DFT results

crystal; space group; system; theory; remark; result
the gas-phase dissociative electron attachment e⁻ + Ta(iPr)Cl4 → Ta(iPr)Cl3 + Cl⁻; -; -; ωB97M-V//ωB97X-D3(BJ); not checked against measurements; minimum energy thermochemically required for the reaction at 0 K 0.18 eV
Cu (fcc) sigma-9 (221)[1-10] symmetric tilt boundary containing Al; -; substituting for Cu 1.6 Å from the boundary plane, one solute atom per 0.77 nm²; r2SCAN; this method missed its lab check; E_seg relative to a substitutional site in bulk Cu (negative if bound) -0.02 eV
NH2 adsorbed on Ru(0001) precovered with 1.3 dmbd per nm²; -; 1.59 nm² cell, dmbd: 2,3-dimethylbutadiene; r²SCAN+rVV10//rev-vdW-DF2; "the same calculation in rev-vdW-DF2 missed its lab check on clean surfaces; the clean surface's cell may differ in width"; change in adsorption energy relative to the clean surface (positive = weaker binding) 0.14 eV
amorphous InGaZnO₄ cooled from the melt at 3 K/ps; -; "In atom (with a share of the trapped electrons; neighbours O at 2.06, 2.20, 2.27 and 2.54 Å; nearest metal In at 2.88 Å; 1.86 Å from the defect) at an O vacancy (charge 0; the missing O was bonded to 3 In; nearest metals In at 1.9 Å, In at 2.0 Å, In at 2.1 Å, Zn at 2.9 Å and Ga at 3.4 Å)"; HSE06 ΔSCF on r²SCAN geometries; "not checked against measurements; a learned potential made the glass"; In 3d binding energy relative to the average for indium in the defect-free film -0.22 eV
bare monoclinic HfO2(-111); -; Si atom (bonded to 2 N and 2 C) of intact adsorbed SiMe2(NMe2)2, coverage 0.76 per nm²; HSE06 ΔSCF on r²SCAN+rVV10 geometries; "not checked against measurements; at best metastable, as a reacted form is lower"; Si 2p3/2 core-electron binding energy shift (ΔCEBE) relative to Si attached to 2 N and 2 C in gaseous (Me2N)2SiMe2 0.85 eV
O-site N dopant in amorphous InGaZnO (In/Ga/Zn = 10/1/1); -; at an O site originally bonded to In at 2.15 Å, In at 2.15 Å, In at 2.21 Å, In at 2.21 Å, Fermi level at the conduction band minimum, against ½N2 and ½O2; HISS; "a learned potential made the glass; not checked against measurements, and a related check on crystals missed; one site in one model"; "formation energy in charge state +1 6.63 eV; formation energy in charge state -1 3.69 eV"
aluminum nitride (AlN); P6₃mc, #186; ordered alloy formed by replacing 1 out of every 8 Al atoms with Mn, wurtzite structure, neutral Al7MnN8 cell of symmetry P3m1, in shear on (10-10) along [-12-10], other stresses relaxed; r2SCAN; -; "cell magnetic moment M_tot (16 atoms, 17.5% shear strain) 4 μ_B; cell magnetic moment M_tot (16 atoms, 21% shear strain) 4 μ_B; cell magnetic moment M_tot (16 atoms, 21.9% shear strain) 4 μ_B; cell magnetic moment M_tot (16 atoms, 22.8% shear strain) 4 μ_B; cell magnetic moment M_tot (16 atoms, 24.5% shear strain) 4 μ_B"
aqueous-phase scission of the silicon–germanium bond in Si(GeH₃)(OH)₂-GeH₃ (a molecular model for SiGe) by H₃PO₄; -; 3 further explicit waters, etchant at 1 mol/L, associative path; ωB97M-V/SMD//B3LYP-D4; "this method missed its lab check; ωB97M-V's barriers for Ge and SiGe are far above those from measured etch rates"; "effective activation Gibbs energy at 25 °C (maximum rise above the lowest preceding minimum, reactants included) 79.7 kJ mol⁻¹; log10 of the reaction rate per bond in 1/s from the Eyring equation at 25 °C with 1 M etchant -1.2; common logarithm of the per-bond second-order rate constant k_2 in L mol⁻¹ s⁻¹ (Eyring theory, 25 °C, infinite dilution) -1.2"
Na2CdSn; P63/mmc; r2SCAN structure; LAK; its Fermi surface is small, so slight doping could change this greatly; ⟨v_F⟩ 3.49 ×10⁵ m/s
OH/NH-terminated β-Si₃N₄(0001) with 6.0 OH nm⁻² and 6.0 NH nm⁻²; -; Hf atom (bonded to 4 Cl, and to O of the surface) of intact adsorbed HfCl4, coverage 0.67 per nm²; r²SCAN on r²SCAN+rVV10 geometries; "the surface is metastable, as it has a lower form; a bond of the surface opens"; "ground-state Bader charge of Hf 2.44 e; Bader charge on core-ionised Hf, counting the hole's positive charge 2.47 e; Bader electrons gained by the adsorbate upon core-hole creation (overestimates the charge transfer) 0.25"
a 3-atom Ru cluster on TiN(111), with a full layer of O in the places of the next N; -; lowest form found, unreacted with the surface; r²SCAN+rVV10; "this method missed its lab check; its magnetic state differs between methods; an idealized termination"; "energy per atom to break the cluster up completely into isolated adatoms on the surface 0.37 eV; ΔE per atom relative to bulk metal 3.41 eV; binding energy per atom relative to free atoms (positive = bound) 3.26 eV"
ScPtSi; Pnma; r2SCAN structure, axes b < a < c; HSE06; -; ⟨v_F⟩ 6.43 ×10⁵ m/s
the reaction CH2C(O)CHCHCHC* + O* → CH2C(O)CCHCHC* + OH* on Rh(211); -; -; rev-vdW-DF2; this method missed its lab check; barrier height from the separately adsorbed reactants 1.12 eV
silicon-I; -; Ge at an interstitial site (Geᵢ), net spin 0 μB at charge +2 and 1 μB at charge +1; HISS; "one charge is never the lowest (negative U); such barriers missed their lab check, and real ones can be far lower"; classical h⁺ capture barrier (CCD curve crossing, q_initial = +1) 0.32 eV
polar orthorhombic Hf₀.₅Zr₀.₅O₂(001) thin film (space group Pca2_1) with silicon-terminated CoSi₂(001) top and bottom electrodes shorted together; -; 16 cation planes thick, ordered alloy, fluorite-type CoSi2 strained to fit the film, abrupt single-domain model, polarization counted from cubic fluorite, planes counted from the interface that the polarization points away from; r²SCAN+rVV10; "not checked against measurements; the electrode is strained by up to 5.1%"; "polar cation–anion off-centring along the film normal in cation layer 2 0.29 Å; polar cation–anion off-centring along the film normal in cation layer 3 0.29 Å; polar cation–anion off-centring along the film normal in cation layer 4 0.29 Å; polar cation–anion off-centring along the film normal in cation layer 5 0.29 Å; polar cation–anion off-centring along the film normal in cation layer 6 0.29 Å; polar cation–anion off-centring along the film normal in cation layer 7 0.29 Å"
a 3-atom Bi cluster on W(110); -; lowest form found, unreacted with the surface; PBEsol; the same calculation in r2SCAN+rVV10 missed its lab check; "energy per atom to break the cluster up completely into isolated adatoms on the surface -0.07 eV; reaction energy for cluster(N) → cluster(N−1) + isolated adatom, all adsorbed -0.12 eV; binding energy per atom relative to free atoms (positive = bound) 4.57 eV"